Simulation summary

vdW-DF-cx gives Sc2O2S (scandium oxysulfide) (P-3m1, #164) a reciprocal of the direction-averaged inverse hole effective mass of 0.698 m₀. HSE06 gives ZrGeO4 (zirconium germanate) (I4_1/a, #88) ((100)-plane biaxial strain: -1.6%) a cell parameter along the c axis of 10.38 angstrom, a volumetric mass density of 6.188 g/cm³, an average distance from each atom to its closest neighbor of 1.824 angstrom, a minimum first-shell coordination distance d_min of O of 1.759 angstrom, a maximum distance from O to its first-shell neighbors of 1.765 angstrom and an out-of-plane strain normal to (100) of 1.251 %. Measurements on unstrained ZrGeO4 (I41/a) find a = 4.866, c = 10.55 Å (X-ray diffraction). GAM predicts that SnZn3 (R-3m, #166) (remark: doubtful: it relaxed to a cell whose proportions differ from the given one's by over 8%) has a volume per atom of 19.3 Å^3/atom. SevenNet-0 (machine-learned potential) gives Al4NiZn (I4_1/amd, #141) an elastic constant C44 of 28.44 GPa, a VRH Poisson's ratio of 0.367, a speed of sound (longitudinal, polycrystalline) of 5.510 km s⁻¹, a transverse elastic wave velocity in the polycrystal of 2.527 km s⁻¹ and an elastic-constant Debye temperature TD of 331.9 K. r²SCAN predicts that ThCr2Si2-type Co2Si2Sr ((001) biaxial strain, ε∥ = +1%, ε⊥ = 0) has a min. optical phonon freq. at Γ (imag. as negative) of 148.2 cm^-1. GGA-PBEsol predicts that PdAl2 (Fm-3m) (+3.6% biaxial strain in the (001) plane) has a min. optical phonon freq. at Γ (imag. as negative) of 222.6 cm^-1. AM05 predicts that Ba4HIN2 (R-3m, #166) (under uniaxial strain of +1.5% in the [0001] direction) has a volume per atom of 27.8 Å^3/atom. LDA gives NbS (Pm-3m) a calculated VBM–CBM gap of 0.00 eV. HSE06 predicts that GaInNa2S4 (I-42m, #121) has a calculated smallest direct gap of 2.753 eV. GGA-PBEsol gives Rb2TeO4 (rubidium tellurate) (I4/mmm, #139) a volume per atom of 16.1 Å^3/atom. LDA gives SSeZr (P3m1, #156) (at a pressure of 3 GPa) a volume per atom of 20.8 Å^3/atom. EAM (force field) predicts that Ti4MoWAl6 (C2/m) has a Hill shear modulus of 17.54 GPa, a Young's modulus (Voigt–Reuss–Hill average) of 48.88 GPa, a maximum phonon frequency at Γ (simulation cell) of 291.3 cm^-1, a VRH Poisson's ratio of 0.393, a speed of sound (longitudinal, polycrystalline) of 4.455 km s⁻¹ and a transverse elastic wave velocity in the polycrystal of 1.867 km s⁻¹. r2SCAN+rVV10 gives tetradymite (Bi2STe2) (R-3m, #166) (+2.25% [1-100]/[0001] shear strain) a strain energy of 0.732 meV/atom and a shear component of the stress tensor of 0.310 GPa. r2SCAN+D3(BJ)-ATM gives double perovskite Br6Cs2NaSc (Fm-3m, #225) (remark: without LO-TO splitting) a highest Γ-point phonon frequency of 245 cm^-1. r²SCAN predicts that RbMgSb (P4/nmm) (at 0.5 GPa) has an a of 4.862 angstrom, a cell parameter along the c axis of 8.486 angstrom, a volumetric mass density of 3.833 g/cm³, an average distance from each atom to its closest neighbor of 3.182 angstrom, a minimum first-shell coordination distance d_min of Sb of 2.919 angstrom and a maximum distance from Sb to its first-shell neighbors of 2.919 angstrom. GGA-PBEsol gives Na4Au2PSb (Amm2) an E_form of -0.43 eV per atom. r²SCAN predicts that Cl5Na2OW (I4mm, #107) has a calculated VBM–CBM gap of 0.00 eV. GGA-PBEsol predicts that ScPdSi (P-6m2) has a volume per atom of 16.2 Å^3/atom. optPBE-vdW predicts that AuBaIn3 (I4mm, #107) has a volume per atom of 29.1 Å^3/atom. LDA (VWN) gives Al5W (R32, #155) (uniaxially strained by +3.6% along [1-100], zero transverse strain) a calculated VBM–CBM gap of 0.00 eV. HSE06 predicts that phi-AgIn2 (I4/mcm) (-2% biaxial strain in the (001) plane) (remark: doubtful: the k-mesh, or the interpolation on it, may be too coarse) has a strain energy of 3.308 meV/atom. HSE06 predicts that Rh3V (Pm-3m, #221) (under uniaxial strain of -1.5% in the [111] direction) has a min. optical phonon freq. at Γ (imag. as negative) of 118.1 cm^-1. HSE06 gives CdPt6Rh3Zn2 (C2/m, #12) an E_form of -0.34 eV per atom. HSE06 gives Sr2Lu2Cu2SeS5 (Cm) an E_form of -1.85 eV per atom.